DFT results

Task: estimate the PBEsol result for AlGaO₆Sc₂ (R3) (remark: doubtful: the cell and its end members may not have kept one structure).
Answer: E_mix (ref. ScGaO₃ and ScAlO₃, both R32) -2.553 meV/atom

Task: estimate the HSE06 result for the (10-10) facet of 2H-germanium (H-capped slab of thickness 10.4 Å).
Answer: electron affinity (EA) 3.3 eV